{"formula": "clean (110) surface of tungsten", "case": "HfI4 adsorbed on a full inhibitor layer of butanal (bound by butanal → C4H7O* + ½ H2; 4.0 per nm²), surface cell area 1.48 nm², p = 10 Pa", "xc": "transition-state theory on r²SCAN+rVV10", "remark": "not checked against measurements; with estimated vibrations", "log10 of the equilibrium fractional coverage by the intact molecule, ignoring reactions (250 °C)": -11.1}